Task: estimate the DFT (r2SCAN) result for Ga5Sb3Se3 [Pmm2].
Answer: volume 28.1 A^3/atom

Task: estimate the r²SCAN+rVV10 result for a neutral V_Mo center (next to 3 S and 3 Se) in Mo2SSe2Te [Pmn2_1] (supercell size: 24 atoms).
Answer: mean radial displacement of the defect's first coordination shell (positive outward) 0.079 angstrom and largest atomic shift in the host crystal 0.507 angstrom

Task: estimate the DFT-PBEsol result for Ag2Cu3Al2 [R3m].
Answer: density of states within about 0.4 eV of the Fermi energy 0.314 states/eV per atom

Q: What does BEEF-vdW give for the (001) surface of CaMgGe [P4/nmm] (14.6 Å film) (remark: doubtful: the gap is so narrow that the bands may be crossed or inverted)?
A: The theoretical bandgap energy is 0.03 eV.

Q: What does DFT-PBEsol give for Pb substituting for Ga in La2GaAl5 [Amm2] (1 in 4)?
A: The density of states within about 0.4 eV of the Fermi energy is 0.340 states/eV per atom.

Q: What does HISS give for FePt2Pd2Ni3 [P2/m]?
A: The theoretical bandgap energy is 0.00 eV.

Task: estimate the DFT (r2SCAN) result for a (11-20) slab of SrIn2P2 [R-3m] (8.2-Å-thick slab).
Answer: mean nearest-neighbor separation 2.621 angstrom, slab thickness between the outermost nuclei 6.277 angstrom and smallest interatomic separation 2.457 angstrom

Q: What does hybrid DFT (HSE06) give for a vanadium substitutional on Zr (site 2 of 2) in Lu4Zr3O12 [P-1] (substituted fraction x = 1/6) (remark: doubtful)?
A: The theoretical widest band gap in the vicinity of the Fermi level is 3.140 eV.

Q: What does SG4 give for a neutral V_Sr center in SrGe2 [R-3m] (supercell size: 24 atoms, chemical potential limit: Ge-rich) (remark: doubtful)?
A: The defect formation energy is 1.39 eV.

Q: What does PET-MAD-S 1.6 (machine-learned potential) give for a neutral V_Sc center in CaScSb [I4/mmm] (relative to the pure elements, supercell of 30 atoms)?
A: The defect formation energy is 0.71 eV.

Task: estimate the TPSSh result for a neutral Ca_Co center in CaCoAsO4F [C2/c] (supercell size: 32 atoms).
Answer: theoretical widest band gap in the vicinity of the Fermi level 3.195 eV, theoretical energy gap between occupied and unoccupied states 3.195 eV, total spin magnetic moment of the cell 9 μB and maximum local spin moment 2.706 μB

Task: estimate the r²SCAN+rVV10 result for a (010) slab of VCoGe [Pnma] (5.5-Å-thick slab) (remark: doubtful).
Answer: net spin moment 0.70 μB/atom

Task: estimate the PET-MAD-S 1.6 (machine-learned potential) result for CuPdAu10 [C2/m].
Answer: ΔE_mix vs. Cmmm PdAu5 and Cmmm CuAu5 2.321 meV atom⁻¹

Q: What does HSE03 give for the (100) surface of MgCd2SSe2 [Cmc21] (12.6 Å film)?
A: The electron affinity (EA) is 4.00 eV.

Task: estimate the DFT (r2SCAN) result for a neutral Ir_Ti center in Ti2CrIr [P4/mmm] (supercell size: 32 atoms).
Answer: spin polarisation in the vicinity of the Fermi level -49.44 % and maximum local spin moment 1.635 μB

Task: estimate the optB88-vdW result for Bi substituting for Ta in TaWSSe3 [P-6m2] (1 in 6).
Answer: density of states within about 0.4 eV of the Fermi energy 0.340 states/eV per atom

Q: What does DFT-PBEsol give for a (110) slab of AuSn4Sb [C2/c] (11.4-Å-thick slab)?
A: The work function φ is 4.06 eV.

Task: estimate the r²SCAN+D3(BJ) result for Sc2Se3 [R-3m].
Answer: volume 24.0 A^3/atom

Q: What does DFT (LDA) give for a (100) slab of Mn2Co3Al [Cmmm] (7.9-Å-thick slab) (remark: doubtful: it includes the strain energy of another functional's geometry)?
A: The surface energy γ is 3.32 J/m^2.

Q: What does DFT (r2SCAN) give for a (100) slab of GdScSi [I4/mmm] (4.2-Å-thick slab)?
A: The work function φ is 3.10 eV.

Q: What does v2-sregTM give for TiVInC [P-3m1]?
A: The density of states within about 0.4 eV of the Fermi energy is 0.534 states/eV per atom.

Q: What does PET-OMat-S (machine-learned potential) give for Hf2ZrCrN4 [Pmmm]?
A: The volume is 11.2 A^3/atom.

Task: estimate the hybrid DFT (HSE06) result for a (100) slab of Ti3TaW4 [Cmm2] (4.7-Å-thick slab).
Answer: theoretical bandgap energy 0.00 eV

Q: What does r²SCAN+SOC give for V4AuAlC2 [P-6m2]?
A: The density of states within about 0.4 eV of the Fermi energy is 0.555 states/eV per atom.

Task: estimate the DFT (LDA) result for the (11-20) surface of SrAu6Ge [R-3m] (17.1 Å film).
Answer: work function φ 4.85 eV

Q: What does DFT (LDA) give for a (001) film of RbTiSe2 (about 8 Å thick, orientation given in the ordered crystal's axes, with sulfur in place of the outermost selenium)?
A: The IP is 3.84 eV.

Task: estimate the DFT-PBEsol result for TiAuZnGa [P-1].
Answer: volume 15.3 A^3/atom

Task: estimate the DFT-PBEsol result for a (100) slab of VCo4Ga3 [I4/mmm] (6.0-Å-thick slab).
Answer: work function φ 4.95 eV

Task: estimate the PBEsol+SOC result for Re substituting for Hg in cinnabar (HgS) [P3221] (1 in 12) (remark: doubtful: the moment doesn't fit the electron count, so bands are partly filled on this k-mesh).
Answer: theoretical energy gap between occupied and unoccupied states 0.000 eV

Q: What does DFT (r2SCAN) give for the (10-10) surface of Sc3Pd2Zn3 [P-62m] (6.0 Å film) (remark: doubtful)?
A: The density of states within about 0.2 eV of the Fermi energy is 0.886 states/eV per atom.

Q: What does HISS give for a sheet of Hf3Zr2S4Se6?
A: The IP is 6.75 eV.

Task: estimate the hybrid DFT (HSE06) result for Mg2ZrRh [P4mm].
Answer: density of states within about 0.2 eV of the Fermi energy 0.444 states/eV per atom and average electron speed at the Fermi level 4.842 10⁵ m/s